Calculated properties

Q: What does DFT (PBE) give for OsRuAl4 in C2/m (+2.4% shear strain between [010] and [100])?
A: The energy difference ΔE with respect to the unstrained lattice is 4.373 meV per atom and the τ is 4.172 GPa.

Task: estimate the HSEsol result for a 2D slab of SbSBr (antimony sulfide bromide).
Answer: EA 5.35 eV